wurtzite AlN doped with 25% Sb on the cation sites, single-domain, fully relaxed Al₃₆Sb₁₂N₄₈ supercell, one special quasi-random structure by r2SCAN+rVV10 (remark: this method missed its lab check) -> piezoelectric charge constant d33 0.0 pm/V, piezoelectric charge constant d31 0.8 pm/V, piezoelectric charge constant d15 -2.2 pm/V, piezoelectric strain coefficient d33,f of a laterally clamped film, along c 0.57 pm/V
amorphous SiO2 with 4.1 OH per nm², reaction [CHO2]* + Ru(EtCp)2 → EtCp* + [CHO2]Ru(EtCp) (Ru(EtCp)2 = bis(ethylcyclopentadienyl)ruthenium) at a full inhibitor layer of HCOOH (bound by HCOOH + OH* → CHO2* + H2O; 4.1 per nm²), 1.45 nm² cell, gas at 10 Pa by transition-state theory on ωB97M-V//r2SCAN+rVV10 (remark: not checked against measurements; one patch of a glass that a learned potential made; the slab has a lower form; with estimated vibrations) -> k_B T² d ln k_des/dT for the gaseous product at 250 °C 0.91 eV, log10(k_des/s⁻¹) of the gaseous product at 250 °C 10.2
the gas-phase dissociative ionization e⁻ + Si(SiH3)2 → Si(SiH3) + SiH3⁺ + 2 e⁻ by CCSD(T)//ωB97X-D3(BJ) (remark: not checked against measurements) -> thermodynamic energy threshold E_thr at 0 K 10.75 eV
α-Si3N4 (space group P31c), As on N's site, on the 6c site with 3 Si neighbours at a mean 1.73 Å by r2SCAN with HSE06 band edges (remark: a further charge may be stable) -> lower limit of the stable charge states -2 e
a-InZnO (In:Zn = 1:1), Zn atom (bonded to 4 O at 1.93 to 2.06 Å), defect-free, melt-quenched sample 4 by r2SCAN with semicore states (remark: such values missed their lab check; a learned potential made the glass) -> ⁶⁷Zn C_Q 26.6 MHz
bond scission of adsorbed CH₃CH₂CHC that gives CH₃CHCHC* and H* on nickel (111) by rev-vdW-DF2 (remark: not checked against measurements) -> reaction energy for separately adsorbed reactants and products 0.09 eV
ZrN (space group Fm-3m), Co on N's site, rich limits set by the pure elements or spontaneous vacancies, ignoring other compounds by PBEsol on r2SCAN geometries (remark: not checked against measurements) -> dissolution energy of Co from bulk Co (Zr-rich) 1.87 eV, dissolution energy of Co from bulk Co (N-rich) 4.84 eV
amorphous InGaZnO₄ with a low mass density of 5.53 g cm⁻³, In atom (bonded to 6 O; 3.98 Å from the defect) at an O vacancy holding one H (charge -1; as H on metal; the missing O was bonded to 4 In; nearest metals In at 1.9 Å, In at 2.0 Å, In at 2.5 Å, In at 2.7 Å and Ga at 3.6 Å) by HSE06 on r2SCAN geometries (remark: such values missed their lab check, which had only other elements; a learned potential made the glass; metals trap two of the electrons, and in HSE06 such forms are almost never as stable as charge +1; includes a lasting rearrangement of the glass) -> ¹¹⁵In nuclear quadrupole coupling constant (C_Q) 187 MHz
In-doped polar orthorhombic HfO₂ (Pca2₁) with In on 18.8% of cation sites and charge-compensating vacancies on 4.69% of O sites, no applied stress, one SQS realization with cell contents Hf₂₆In₆O₆₁ by PBEsol (remark: not checked against measurements) -> ⟨ε_∞⟩ 5.05
amorphous phase of In-Ga-Zn-O with 1:2:1 cation stoichiometry, In atom (bonded to 5 O at 2.08 to 2.20 Å), defect-free, melt-quenched sample 3 by r2SCAN with semicore states (remark: such values missed their lab check, which had only other elements; a learned potential made the glass; the sign means little, as η is near 1) -> ¹¹⁵In nuclear quadrupole coupling constant (C_Q) 199 MHz
4H-SiC (space group P63mc), N on C's site next to a vacancy of Si, 4H polytype, charge -2, spin 1/2, on the hexagonal site of C and the quasi-cubic site of Si, about C1 symmetry by HSE06 -> total carbon spin population 0.94 electrons, total nitrogen spin population 0.01 electrons, total silicon spin population 0.05 electrons
amorphous Ga2O3, O atom (bonded to 4 Ga; 2.96 Å from the defect) at an O vacancy holding one H (charge -1; as H on metal; the missing O was bonded to 3 Ga; nearest metals Ga at 1.6 Å, Ga at 1.6 Å, Ga at 2.1 Å, Ga at 3.3 Å and Ga at 3.4 Å) by HSE06 on r2SCAN geometries (remark: such values missed their lab check; a learned potential made the glass; metals trap two of the electrons, and in HSE06 such forms are almost never as stable as charge +1) -> ¹⁷O QCC (C_Q) 1.29 MHz